{"formula": "ordered Ge1.5Si1.5N4", "sg": "R3", "case": "(0001) biaxial strain, ε = +0.75%", "xc": "PBEsol", "remark": "without LO-TO splitting", "highest Γ-point phonon frequency [cm^-1]": 892}
{"formula": "ordered AlP0.5As0.5", "sg": "Pmn2_1", "case": "uniaxial [010] strain of +2.4%, laterally clamped", "xc": "PBEsol", "remark": "without LO-TO splitting", "highest Γ-point phonon frequency [cm^-1]": 426}
{"formula": "C20F18", "sg": "C2", "xc": "r²SCAN+D4", "remark": "without LO-TO splitting", "highest Γ-point phonon frequency [cm^-1]": 1682}
{"formula": "AgAlP2SeS5", "sg": "P1", "xc": "PET-MAD-S 1.6+D3(BJ) (machine-learned potential)", "remark": "without LO-TO splitting", "highest Γ-point phonon frequency [cm^-1]": 530}